{"formula": "bixbyite In2O3", "case": "substitutional nitrogen impurity at the oxygen site adjacent to a substitutional gallium impurity at the indium site, charge 0, spin 1/2, on the In site with 6 O at a mean 2.19 Å, about C1 symmetry, nucleus: In with 5 O at 2.17 to 2.21 Å and 1 N at 2.25 Å, 2.25 Å from the atom with the most spin", "xc": "PBEsol on HSE06 geometries", "¹¹⁵In nuclear quadrupole coupling constant [MHz]": 157, "integrated spin magnetization in the atom's Voronoi volume [electrons]": -0.002}
{"formula": "m-HfO2", "case": "substitutional indium impurity at the hafnium site adjacent to a substitutional carbon impurity at the oxygen site, charge 0, spin 1/2, on the O site with 3 Hf at a mean 2.08 Å, about C1 symmetry, nucleus: In with 5 O at 2.05 to 2.42 Å and 1 C at 2.10 Å, part of the defect, 2.1 Å from the atom with the most spin", "xc": "DD-PBE0 on HSE06 geometries", "¹¹⁵In nuclear quadrupole coupling constant [MHz]": -495, "integrated spin magnetization in the atom's Voronoi volume [electrons]": -0.001}